Calculated properties

Formula; Symmetry; Theory; net spin moment [μB/atom]
Ca1 Co2 O4; P2/m; r2SCAN+rVV10; 0.0